Within r2SCAN, full-Heusler Mn2TiSi is found to have a magnetic moment of 0.5 μB/atom. Within r2SCAN, TaCu3Po4 in Fmm2, no. 42 is found to have a B_0 of 32 GPa. Ta5NbRe4 in P4/mmm, no. 123 (spin-orbit: if heavy) was studied in the Boltzmann equation for a metal (r2SCAN, scaled by Ziman's formula, with PBEsol's spin-orbit correction), where its ρ_ph(77 K) from Ziman's formula (r2SCAN, with any SOC correction) equals 0.63 μΩ-cm. Within r2SCAN with the gap of HSE06, with independent particles, Ba3Nb6Si4O26 in P-62m, no. 189 is found to have a 193 nm k value of the film of 1.49 and a n (film, λ = 193 nm) of 1.92. Within HSE06, sulvanite-type Cu3TaSe4 in P-43m, no. 215 is found to have a calculated minimum direct energy gap of 3.02 eV. The (010) facet of HBO2 in Cc, no. 9 was studied in r2SCAN, where its surface energy equals 0.3 J m-2. Within r2SCAN, ScMn2Pd9 in P4/mmm, no. 123 is found to have a magnetic moment of 0.0 μB/atom. Within HSE06, Mg3HgSe4 in P-43m, no. 215 is found to have a calculated minimum direct energy gap of 2.30 eV. Within linear response in r2SCAN, Cu4Se5S in Pmmn, no. 59 is found to have an electron-phonon mass enhancement parameter λ at the r2SCAN level of 0.71. Within r2SCAN, Na4Sr(CN2)3 in Im-3m is found to have an ε_inf of 2.97, a frequency of the lowest-lying optical mode of 75 1/cm, a highest Γ-point phonon frequency including LO–TO splitting of 2126 1/cm and an inverse effective dielectric constant (1/ε_∞ − 1/ε_0) of 0.245. Within r2SCAN with the gap of HSE06, with independent particles, NaAgSiS3 in Cc, no. 9 (gap: HSE06, wavelength: 193, period: 100, width: 30, height: 150) is found to have a n (film, λ = 193 nm) of 2.33 and a 193 nm k value of the film of 1.14. Within HSEsol, InGa2Al2Sb5 in C2, no. 5 is found to have a calculated electronic band gap of 1.4 eV. Within Boltzmann equation in r2SCAN, Cu4CdZnO8 in F-43m is found to have a relative coherence contribution to the lattice thermal conductivity at room temperature (BTE, r2SCAN) of 3.96 % and a mean phonon Γ/ω at room temperature (r2SCAN BTE) of 1.08 %. HgGe2Si20P6H6 in R-3, no. 148 (pair: Ge Si) was studied in a learned potential, where its ML-potential energy change for the most favourable interchange of two atoms (ML-relaxed cells, not DFT-relaxed) equals 0.12 eV and its MLIP energy of the most stable alternative ordering relative to the crystal (smallest cells, or any cell if clearly below the crystal, relaxed with the MLIP but not DFT) equals 3 meV atom⁻¹. The (010) facet of Cu2CdSnTe3S in Cm, no. 8 was studied in r2SCAN+rVV10, where its surface energy equals 0.6 J m-2. Within r2SCAN+rVV10, YBiTe3 in R-3m, no. 166 (temperature: 300) is found to have a directionally averaged lattice thermal conductivity κ_l at room temperature for a monoisotopic composition (Peierls–Boltzmann equation, r2SCAN) of 1.96 W/mK, a four-phonon (4ph) share of scattering among the phonons responsible for heat transport at room temperature from the Peierls–Boltzmann equation in r2SCAN of 8.8 % and a phonon mean free path at which the normalized cumulative κ_L reaches 0.5 (BTE with r2SCAN, T = 300 K) of 28.2 nm. Pb2FeTaO6 in R3, no. 146 was studied in r2SCAN+U, at 0 K, by one route, where its spontaneous polarization P_s equals 56.7 μC cm⁻². The (010) facet of PbTiO3 in Cmcm, no. 63 was studied in r2SCAN, where its surface energy equals 0.9 J m-2. Measurements on CuZn (Pm-3m) find a bulk modulus of 116.2 GPa (298 K, adiabatic). Within r2SCAN+rVV10, CuZn in P-6m2, no. 187 is found to have a B_0 of 138 GPa. Li5MgPd3GeSb2 in Imm2, no. 44 was studied in r2SCAN+rVV10, where its formation energy from the elements equals -0.6 eV atom⁻¹. Within r2SCAN, the (111) facet of ZnCo2O4 in P2/m, no. 10 (no spin) is found to have an IP of 4.8 eV. NdPaO4 in R-3m, no. 166 was studied in r2SCANh, where its volumetric mass density equals 8.89 g/cc and its energy relative to competing phases equals -190 meV atom⁻¹. Within r2SCAN, the (11-20) facet of Co4Sn3Sb6S3 in R-3, no. 148 (no spin) (remark: may be polar) is found to have a surface energy of 0.9 J m-2. PHF4 in Cmcm, no. 63 was studied in r2SCAN+rVV10, where its atomic volume equals 12 A^3/atom. chalcopyrite ZnSnN2 was studied in HSE06, where its calculated minimum direct energy gap equals 1.19 eV. Within r2SCAN+rVV10, YAlH6 in R-3m is found to have an atomic volume of 8 A^3/atom. Within r2SCAN, Ti2Sn8O5 in P21 is found to have a formation energy from the elements of -1.4 eV atom⁻¹. NaSnBr3 in R3c, no. 161 was studied in r2SCAN, where its r2SCAN-calculated ε_inf equals 4.12. Within r2SCAN+rVV10, MgHfSe2 in P63/mmc, no. 194 is found to have a B_0 of 97 GPa. Mg3BiSb5 in R3m, no. 160 was studied in HSE06, where its calculated electronic band gap equals 0.0 eV. Within r2SCAN, Sr12Nd4O15 in Im-3m is found to have a formation energy from the elements of -2.8 eV atom⁻¹. Within r2SCAN, quasi-harmonic to first order, Y2Sc4Si6O21 in C2/m, no. 12 is found to have a thermal expansion coefficient along the c axis at room temperature calculated with r2SCAN of 0.8 ppm/K.